First-principles data

[PBEsol+DMFT] Hf3Ru4Sb in R-3m, No. 166: largest long-lived d-shell local moment in the paramagnetic state = 0.186 μ_B, max. instantaneous d moment = 1.463 μ_B, effective mass enhancement = 1.184
[PBEsol+DMFT] Nb2Mo3N5 in P-6m2, No. 187: largest long-lived d-shell local moment in the paramagnetic state = 0.107 μ_B, max. instantaneous d moment = 1.691 μ_B, effective mass enhancement = 1.106
[PBEsol+DMFT] 1T-PdSe2 in P-3m1, -1% uniaxial strain along [1-100]: largest long-lived d-shell local moment in the paramagnetic state = 0.040 μ_B, max. instantaneous d moment = 0.961 μ_B, effective mass enhancement = 1.034
[PBEsol+DMFT] MnFe6Al5 in Cmmm, No. 65, -3% (001) biaxial strain, out-of-plane dimension fixed: largest long-lived d-shell local moment in the paramagnetic state = 1.891 μ_B, max. instantaneous d moment = 2.521 μ_B, effective mass enhancement = 2.476
[PBEsol+DMFT] TiSiP in P4/nmm, No. 129: largest long-lived d-shell local moment in the paramagnetic state = 0.040 μ_B, max. instantaneous d moment = 1.603 μ_B, effective mass enhancement = 1.074
[PBEsol+DMFT] IrMn3Ag2 in Pm, No. 6, (001) biaxial strain, ε = -1%: largest long-lived d-shell local moment in the paramagnetic state = 3.685 μ_B, max. instantaneous d moment = 3.814 μ_B
[PBEsol+DMFT] TaMo3 in Immm, No. 71: largest long-lived d-shell local moment in the paramagnetic state = 0.083 μ_B, max. instantaneous d moment = 1.756 μ_B, effective mass enhancement = 1.075
[PBEsol+DMFT] Mn6NiBi2 in P-62m, No. 189, (10-10) biaxial strain, ε = -3%: largest long-lived d-shell local moment in the paramagnetic state = 3.726 μ_B, max. instantaneous d moment = 3.826 μ_B
[PBEsol+DMFT] CrVO4 in C2/m, on the lattice of NiVO4: largest long-lived d-shell local moment in the paramagnetic state = 2.807 μ_B, max. instantaneous d moment = 2.990 μ_B
[PBEsol+DMFT] Co2WAl2 in I4/mmm, No. 139: largest long-lived d-shell local moment in the paramagnetic state = 0.625 μ_B, max. instantaneous d moment = 1.481 μ_B, effective mass enhancement = 1.842
[PBEsol+DMFT] B20 manganese monosilicide in P213, No. 198, uniaxial [001] strain of +1%: largest long-lived d-shell local moment in the paramagnetic state = 0.653 μ_B, max. instantaneous d moment = 1.961 μ_B, effective mass enhancement = 1.805
[PBEsol+DMFT] RhMgIn3 in Pm-3m, No. 221: largest long-lived d-shell local moment in the paramagnetic state = 0.022 μ_B, max. instantaneous d moment = 1.096 μ_B, effective mass enhancement = 1.023
[PBEsol+DMFT] Ru3Ge4 in R-3m, No. 166: largest long-lived d-shell local moment in the paramagnetic state = 0.126 μ_B, max. instantaneous d moment = 1.467 μ_B, effective mass enhancement = 1.147
[PBEsol+DMFT] Ca2Co3Ag in R-3m: largest long-lived d-shell local moment in the paramagnetic state = 0.813 μ_B, max. instantaneous d moment = 1.539 μ_B, effective mass enhancement = 2.882
[PBEsol+DMFT] Mn3Ir4Ga in Pmmm, -1.6% biaxial strain in the (001) plane: largest long-lived d-shell local moment in the paramagnetic state = 2.742 μ_B, max. instantaneous d moment = 3.127 μ_B
[PBEsol+DMFT] PbNiPt2O6 in Cmmm, No. 65: largest long-lived d-shell local moment in the paramagnetic state = 1.773 μ_B, max. instantaneous d moment = 1.857 μ_B